Calculated properties

wurtzite AlN (space group P63mc), Mg on Al's site next to Mg on Al's site, charge 0, spin 1, about Cs symmetry, nucleus: Al with 4 N at 1.89 to 1.90 Å, 5.76 Å from the atom with the most spin; r2SCAN on HSE06 geometries; ²⁷Al nuclear quadrupole coupling constant (NQCC): 1.32 MHz; net spin within the atom's Voronoi cell: -0.004 electrons
α-Al2O3 (space group R-3c), N_O–Cu_i, charge +1, spin 1/2, about C1 symmetry, nucleus: Al with 5 O at 1.83 to 2.12 Å and 1 N at 1.88 Å, 2.8 Å from the atom with the most spin; DFT-HSE06; ²⁷Al nuclear quadrupole coupling constant (NQCC): -8.57 MHz; electric field gradient asymmetry parameter: 0.56; net spin within the atom's Voronoi cell: 0.000 electrons; PAW-sphere s spin population of the atom: -0.001 electrons; p-orbital spin population in the atom's PAW sphere: -0.001 electrons